Computed values

Formula	Symmetry	Case	Functional	Remark	Result
NaAcPb2S4	I-4m2	-	TASK	-	direction-averaged hole mass mh (harmonic mean) 0.385 m_e
CaCdI4	C2/m	-	r2SCAN+D3(BJ)	-	direction-averaged hole mass mh (harmonic mean) 0.769 m_e
Cs2GeBr4ClI	I4mm	-	DFT-PBEsol	-	direction-averaged hole mass mh (harmonic mean) 0.748 m_e; Hill shear modulus 6.08 GPa; Young's modulus E in the Hill approximation 15.40 GPa; elastic stiffness constant C11 19.31 GPa; elastic stiffness constant C12 5.12 GPa; elastic stiffness constant C13 8.63 GPa
Tl2HgSnS4	C2	-	GLLB-SC	-	direction-averaged hole mass mh (harmonic mean) 0.743 m_e
Cd2ZnSeTe2	I-4m2	-	GLLB-SC	-	direction-averaged hole mass mh (harmonic mean) 0.206 m_e
NaScAsPO7	P1	-	BEEF-vdW	doubtful	direction-averaged hole mass mh (harmonic mean) 3.341 m_e
Ba2PbF6	Immm	-	r2SCAN+SOC	-	direction-averaged hole mass mh (harmonic mean) 3.149 m_e
NaCuZnSnS4	I-4	-	TASK	-	direction-averaged hole mass mh (harmonic mean) 0.852 m_e
KTcO3	P21/m	-	DFT-r2SCAN	doubtful	direction-averaged hole mass mh (harmonic mean) 5.283 m_e
LaH2Cl	R-3m	freestanding sheet, 2 layers thick	rVV10	-	direction-averaged hole mass mh (harmonic mean) 0.377 m_e
RbVN2	I-42d	-	DFT-HSE06	doubtful	direction-averaged hole mass mh (harmonic mean) 0.418 m_e
Ce2SO3	Pn-3m	-	DFT-PBEsol	-	direction-averaged hole mass mh (harmonic mean) 1.187 m_e; highest Γ-point phonon frequency of the simulation cell 443.4 cm^-1
Ba2La2CoTe2O12	R-3	-	DFT-r2SCAN	doubtful	direction-averaged hole mass mh (harmonic mean) 7.305 m_e
Li2PbS2Se	Cmc21	-	PBEsol+D3	-	direction-averaged hole mass mh (harmonic mean) 0.719 m_e
LuScCl4Br2	C2	-	TASK	-	direction-averaged hole mass mh (harmonic mean) 1.248 m_e
Ba2SrSi3O9	R-3m	-	revTPSS	-	direction-averaged hole mass mh (harmonic mean) 1.826 m_e
HgTeCl	P-1	freestanding sheet, 3 layers thick	r2SCAN+D3(BJ)+SOC	-	direction-averaged hole mass mh (harmonic mean) 0.281 m_e
InAl2PSb2	Imm2	-	MS-PBEl	-	direction-averaged hole mass mh (harmonic mean) 0.189 m_e
ordered Mg0.2Cd0.4Zn0.4S	Cm	-	DFT-PBEsol	-	direction-averaged hole mass mh (harmonic mean) 0.421 m_e; Hill shear modulus 22.89 GPa; Young's modulus E in the Hill approximation 61.57 GPa; isotropic Poisson ratio (VRH) 0.345; speed of sound (longitudinal, polycrystalline) 4.861 km s⁻¹
2H-SnS2	-	-	rVV10	-	direction-averaged hole mass mh (harmonic mean) 0.639 m_e
BaBi2O6	P-31m	-	r2SCAN+D4	doubtful	direction-averaged hole mass mh (harmonic mean) 2.242 m_e
B4P3N	Imm2	-	M06-SX	-	direction-averaged hole mass mh (harmonic mean) 0.335 m_e
ordered Cs0.5Rb0.5KPtTe2	C2	-	HISS	-	direction-averaged hole mass mh (harmonic mean) 0.581 m_e; Hill shear modulus 9.43 GPa; Young's modulus E in the Hill approximation 25.10 GPa; highest Γ-point phonon frequency of the simulation cell 187.7 cm^-1; mixing energy relative to RbKPtTe2 and CsKPtTe2 in the Imm2 structure 0.834 meV per atom; isotropic Poisson ratio (VRH) 0.330
ordered Mg0.5Zn0.5Sc2Se4	F-43m	-	rev-vdW-DF2	-	direction-averaged hole mass mh (harmonic mean) 0.345 m_e; mixing energy relative to MgSc2Se4 and ZnSc2Se4 in the Fd-3m structure 4.684 meV per atom
Cd2Hg2ZnS5	I-4m2	-	r2SCAN-L	-	direction-averaged hole mass mh (harmonic mean) 0.240 m_e
ordered Mg0.5Cd0.25Hg0.25Te	P3m1	-	DFT-PBEsol	-	direction-averaged hole mass mh (harmonic mean) 0.168 m_e; Hill shear modulus 12.30 GPa; Young's modulus E in the Hill approximation 33.36 GPa; elastic stiffness constant C11 56.78 GPa; elastic stiffness constant C12 32.72 GPa
ordered Sn0.8Ge0.2S0.8Se1.2	Cm	-	r2SCAN+D3(BJ)-ATM	-	direction-averaged hole mass mh (harmonic mean) 0.520 m_e
Y4HfZr2O12	P-1	-	r2SCAN-L	doubtful	direction-averaged hole mass mh (harmonic mean) 2.129 m_e
WMo2S3Te3	Cm	sheet, 1 layer	r2SCAN+D3(BJ)	-	direction-averaged hole mass mh (harmonic mean) 3.909 m_e
Y2NbVSe8	I-4	-	vdW-DF	-	direction-averaged hole mass mh (harmonic mean) 0.943 m_e
lithium niobate-type MgTiO3	-	-	r2SCAN+D3(BJ)	-	direction-averaged hole mass mh (harmonic mean) 1.956 m_e
TeSe2	C2/m	freestanding sheet, 4 layers thick	HSE06+D3	doubtful	direction-averaged hole mass mh (harmonic mean) 0.440 m_e